Simulation summary

Ta<sub>2</sub>WSi<sub>3</sub>C<sub>6</sub> (P3m1) was studied in HSE12s, where its DOS near E<sub>F</sub> (about ±0.4 eV) equals 0.189 states/eV per atom.
Hf<sub>3</sub>ZrSb<sub>2</sub>As<sub>2</sub> (P-6m2) was studied in DFT-PBEsol, where its DOS near E<sub>F</sub> (about ±0.4 eV) equals 0.270 states/eV per atom and its energy relative to the P3m1 ordering equals 0.000 meV atom⁻¹.
Ti<sub>8</sub>CdCu<sub>3</sub> intermetallic (C2/m) (+1.2% uniaxial deformation along [001]) was studied in DFT-PBEsol, where its DOS near E<sub>F</sub> (about ±0.4 eV) equals 0.917 states/eV per atom, its strain energy equals 0.566 meV atom⁻¹ and its uniaxial stress (+ tensile, − compressive) equals 0.742 GPa.
Within DFT-PBEsol, CoPt<sub>2</sub>Pd<sub>5</sub> intermetallic (I4/mmm) (non-spin-polarized) is found to have a DOS near E<sub>F</sub> (about ±0.4 eV) of 1.869 states/eV per atom.
Fe<sub>4</sub>Mn<sub>8</sub>In<sub>3</sub>Ga intermetallic (Pm-3m) was studied in DFT-PBEsol, where its DOS near E<sub>F</sub> (about ±0.4 eV) equals 0.974 states/eV per atom, its DOS spin polarization near E<sub>F</sub> equals 14.95 % and its maximum site-projected spin moment equals 2.695 μ_B.
SrLa<sub>2</sub>Pd<sub>9</sub> intermetallic (R-3m) (at 4 gigapascals) was studied in DFT-r2SCAN, where its DOS near E<sub>F</sub> (about ±0.4 eV) equals 0.496 states/eV per atom.
AgGe<sub>2</sub>Te<sub>3</sub> (C2/c) (-2% biaxial strain parallel to (010)) was studied in DFT (LDA), where its DOS near E<sub>F</sub> (about ±0.4 eV) equals 0.431 states/eV per atom.
Within DFT-PBEsol, La<sub>4</sub>Pd<sub>3</sub>Rh intermetallic (P-1) (+1% biaxial strain parallel to (001)) is found to have a DOS near E<sub>F</sub> (about ±0.4 eV) of 0.692 states/eV per atom, a strain energy of 1.258 meV atom⁻¹ and a mean in-plane normal stress in the tension-positive convention of 0.836 GPa.
Within DFT-r2SCAN, Zr8In4Cd3Ga (I4/mmm) is found to have a DOS near E<sub>F</sub> (about ±0.4 eV) of 0.693 states/eV per atom.
the titanium tantalum molybdenum carbide Ti<sub>2</sub>TaMoC<sub>3</sub> (P-1) (-0.5% biaxial strain parallel to (010)) was studied in DFT-PBEsol, where its DOS near E<sub>F</sub> (about ±0.4 eV) equals 0.424 states/eV per atom, its strain energy equals 0.822 meV atom⁻¹ and its mean in-plane normal stress in the tension-positive convention equals -2.328 GPa.
Au<sub>6</sub>InSn intermetallic (Cmmm) was studied in DFT (LDA), where its DOS near E<sub>F</sub> (about ±0.4 eV) equals 0.336 states/eV per atom.
Within rMS-RPBEl, the yttrium tungsten copper oxide YW<sub>4</sub>Cu<sub>3</sub>O<sub>12</sub> (Im-3) (lattice fixed to that of YCr<sub>4</sub>Cu<sub>3</sub>O<sub>12</sub>) is found to have a DOS near E<sub>F</sub> (about ±0.4 eV) of 0.387 states/eV per atom.
Cu<sub>2</sub>ZnSnSe<sub>2</sub>Te<sub>2</sub> (P1) (P1 ordered phase, 50% dissimilar pairs) was studied in DFT-r2SCAN, where its DOS near E<sub>F</sub> (about ±0.4 eV) equals 0.305 states/eV per atom.
Pd<sub>12</sub>CuSn<sub>3</sub> intermetallic (P4/mmm) was studied in optPBE-vdW (remark: doubtful: the average over energy may be far from the value at the Fermi level itself, and can even change the other way), where its DOS near E<sub>F</sub> (about ±0.4 eV) equals 0.695 states/eV per atom.
Within r2SCAN+D3(BJ), the lead oxide PbO<sub>2</sub> (Pnma) (+1.5% biaxial strain parallel to (010)) (remark: doubtful: the average over energy may be far from the value at the Fermi level itself, and can even change the other way) is found to have a DOS near E<sub>F</sub> (about ±0.4 eV) of 0.558 states/eV per atom.
Within LAK, Hg<sub>4</sub>Sn<sub>4</sub>S<sub>2</sub>Te<sub>5</sub>Se (P2/m) is found to have a DOS near E<sub>F</sub> (about ±0.4 eV) of 0.341 states/eV per atom.
Within DFT-r2SCAN, CoAu3In3Sn (Pmm2) (spins alternating (001) planes) is found to have a DOS near E<sub>F</sub> (about ±0.4 eV) of 0.373 states/eV per atom and a maximum site-projected spin moment of 1.574 μ_B.
Within WC, Ba<sub>3</sub>OsSb<sub>2</sub>O<sub>6</sub> (P-3m1) is found to have a DOS near E<sub>F</sub> (about ±0.4 eV) of 0.392 states/eV per atom.
U<sub>2</sub>Co<sub>3</sub>Al intermetallic (P6<sub>3</sub>/mmc) was studied in DFT-HSE06, where its DOS near E<sub>F</sub> (about ±0.4 eV) equals 0.720 states/eV per atom.
the lanthanum nickel antimonide La<sub>2</sub>NiSb (Pnma) (+2% uniaxial deformation along [001]) was studied in DFT-PBEsol, where its DOS near E<sub>F</sub> (about ±0.4 eV) equals 0.844 states/eV per atom, its strain energy equals 1.541 meV atom⁻¹ and its uniaxial stress (+ tensile, − compressive) equals 0.938 GPa.
the tantalum molybdenum nitride Ta<sub>3</sub>MoN<sub>2</sub> (P-3m1) (P-3m1 ordered phase, 25% dissimilar pairs) was studied in DFT-PBEsol, where its DOS near E<sub>F</sub> (about ±0.4 eV) equals 0.520 states/eV per atom, its G<sub>VRH</sub> equals 111.6 GPa, its Hill-averaged Young's modulus equals 296.4 GPa, its highest zone-center phonon frequency of the computed cell equals 568.7 1/cm, its energy relative to the P3m1 ordering equals 1.253 meV atom⁻¹ and its ν<sub>VRH</sub> equals 0.327.
Ag<sub>4</sub>TeSe<sub>2</sub> (P1) (+2% uniaxial deformation along [100]) was studied in r2SCAN-L, where its DOS near E<sub>F</sub> (about ±0.4 eV) equals 0.125 states/eV per atom.
Within DFT-r2SCAN, Ta3TiMn8Al4 (Pm-3m) (remark: doubtful) is found to have a DOS near E<sub>F</sub> (about ±0.4 eV) of 0.636 states/eV per atom, a DOS spin polarization near E<sub>F</sub> of -6.27 % and a maximum site-projected spin moment of 3.012 μ_B.
Within DFT-r2SCAN, FeCu<sub>2</sub> intermetallic (Fmmm) (-0.75% biaxial strain parallel to (001)) (remark: not the ground state) is found to have a DOS near E<sub>F</sub> (about ±0.4 eV) of 0.762 states/eV per atom and a maximum site-projected spin moment of 2.690 μ_B.
Within DFT-r2SCAN, Ni<sub>2</sub>BC (P2<sub>1</sub>/m) is found to have a DOS near E<sub>F</sub> (about ±0.4 eV) of 0.394 states/eV per atom and an energy relative to the Amm2 ordering of 17.88 meV atom⁻¹.
Within DFT-r2SCAN, 9R-BaRuO<sub>3</sub> (ε = +1.5% along [1-100], all other strain components zero) is found to have a DOS near E<sub>F</sub> (about ±0.4 eV) of 0.596 states/eV per atom, a strain energy of 1.497 meV atom⁻¹ and a uniaxial stress (+ tensile, − compressive) of 2.715 GPa.
Within DFT-r2SCAN, CaScMn2Ge2 (P-3m1) (spins parallel) is found to have a DOS near E<sub>F</sub> (about ±0.4 eV) of 0.599 states/eV per atom, a DOS spin polarization near E<sub>F</sub> of -53.46 % and a maximum site-projected spin moment of 3.763 μ_B.
Within r2SCAN+rVV10, V<sub>12</sub>Cu<sub>3</sub>Ni intermetallic (I4/mmm) is found to have a DOS near E<sub>F</sub> (about ±0.4 eV) of 1.021 states/eV per atom.
Within MN15-L, the scandium palladium antimonide ScPd<sub>2</sub>Sb (Immm) is found to have a DOS near E<sub>F</sub> (about ±0.4 eV) of 0.212 states/eV per atom.
Within DFT-PBEsol, the bismuth ruthenium scandium oxide Bi<sub>3</sub>RuSc<sub>2</sub>O<sub>9</sub> (P-3m1) (lattice fixed to that of Bi<sub>3</sub>RuFe<sub>2</sub>O<sub>9</sub>) is found to have a DOS near E<sub>F</sub> (about ±0.4 eV) of 0.336 states/eV per atom, a DOS spin polarization near E<sub>F</sub> of -27.35 % and a maximum site-projected spin moment of 0.546 μ_B.
Within DFT (LDA), MnPd<sub>2</sub>Al<sub>4</sub> intermetallic (R-3m) (ferromagnetic configuration) is found to have a DOS near E<sub>F</sub> (about ±0.4 eV) of 0.561 states/eV per atom, a DOS spin polarization near E<sub>F</sub> of -55.31 % and a maximum site-projected spin moment of 1.758 μ_B.
the indium gallium antimonide In<sub>2</sub>GaSb<sub>3</sub> (C2/m) was studied in DFT-HSE06, where its DOS near E<sub>F</sub> (about ±0.4 eV) equals 0.279 states/eV per atom.